Simulation summary

Q: What does r2SCAN+rVV10 give for the (100) face of Sn2RhNiLa in #129 (film thickness 8.8 Å)?
A: The work function is 4.14 eV.

Q: What does PBEsol give for the (100) face of Au2Sr4N in #139 (film thickness 12.6 Å)?
A: The density of states within about 0.2 eV of the Fermi level is 0.503 states/eV per atom.

Q: What does r2SCAN+D4 give for a neutral Mg-on-Cd antisite in MgCdTe2 in Pmn21 (32-atom cell)?
A: The calculated widest gap near the Fermi level is 2.111 eV and the calculated gap between filled and empty levels is 2.111 eV.

Task: estimate the r2SCAN result for a neutral Sb-on-Al antisite defect (site 2 of 6) in Al6P3As2Sb in #8 (supercell size: 72 atoms).
Answer: calculated widest gap near the Fermi level 0.457 eV and calculated gap between filled and empty levels 0.457 eV

Q: What does PBEsol give for ordered In0.6Ga0.4Te in #12?
A: The bulk modulus is 50 GPa.

Q: What does MS0 give for the (0001) face of Nb3Se4 in #176 (film thickness 8.6 Å)?
A: The work function is 4.27 eV.

Q: What does HSE03 give for ScSH in #187?
A: The calculated band gap is 1.53 eV.

Q: What does HSE06 give for Rh3Ir7 in #2?
A: The density of states within about 0.4 eV of the Fermi level is 0.771 states/eV per atom.

Q: What does r2SCAN give for the (11-20) face of Sr2RaS3 in #164 (film thickness 8.7 Å)?
A: The ionization potential is 4.17 eV.

Q: What does HSE06 give for Zr substituting for Ta in TaNb2Ge6 in C222 (1 in 4)?
A: The substitution energy is -0.88 eV.

Task: estimate the PBEsol result for Al3Pt2La2Mg in #8.
Answer: volume 20.9 Å³ per atom

Task: estimate the r2SCAN result for Zn2Pd3Ti in #123.
Answer: volume 14.4 Å³ per atom

Task: estimate the DD-r2SCANH result for a neutral vacant O site in HfK2TeO6 in #225 (supercell size: 40 atoms).
Answer: calculated widest gap near the Fermi level 4.145 eV and calculated gap between filled and empty levels 4.145 eV

Task: estimate the HSE06 result for the (110) face of columbite-type SnO2 (film thickness 7.3 Å).
Answer: mean distance to the nearest neighbour 1.989 Å, distance between the film's outermost nuclei 6.066 Å and shortest distance between two atoms 1.939 Å

Q: What does r2SCAN give for Ba2SiGeN4 in I-4?
A: The median energy of the optical transitions is 7.165 eV and the energy of mixing from BaSiN2 and BaGeN2 in the I-42d structure is 11.62 meV/atom.

Q: What does HISS give for the (100) face of Pd3Ca2Sb2 in #12 (film thickness 9.9 Å)?
A: The work function is 3.66 eV.